Computed values

compound  case  theory  remark  result
the reaction Al(C2H5)2F* → Al(C2H5)F* + C2H5* on Al/Ir-terminated IrAl(110)  -  rev-vdW-DF2  this method puts whole depositions too far uphill  surface reaction energy ΔE, each adsorbate in its own cell -0.28 eV
regular network Zn-O bond near the interface of a-In3GaZn2O8 with an a-HfO2 overlayer  0.9 Å into the amorphous HfO2 from interface 1, total charge 0, reaction: Zn-O + H2 → Zn-H + H-O  RPBE  one path at one site in one model; the bonds that change differ from those named; not checked against measurements  relative energy of the initial state (zero: separated neutral site and H2 gas molecule) 0.68 eV; apparent activation energy relative to the separated neutral site and gas-phase H2 1.74 eV; FS energy referenced to the separated reactants, neutral site and gas-phase H2 1.02 eV